First-principles data

Compound	Symmetry	Theory	Result	experiment
MnB	Pnma	PBE	calculated density 6.56 g/cm^3; energy relative to competing phases 6 meV per atom; energy of cohesion 5.56 eV/atom; DOS(EF) 0.57 per eV per atom	MnB (orthorhombic, Pnma): density 6.45 g/cm³ (298 K)
(SF2)(CSOF4)	P1	r2SCAN+D4	calculated density 2.13 g/cm^3	-
BaTeCl6	P6_3/m	r2SCAN+rVV10	calculated density 3.20 g/cm^3; energy relative to competing phases 85 meV per atom; energy of cohesion 3.13 eV/atom	-
BaAuI	Pnma	r2SCAN+rVV10	calculated density 7.29 g/cm^3; energy relative to competing phases 114 meV per atom; energy of cohesion 3.82 eV/atom	-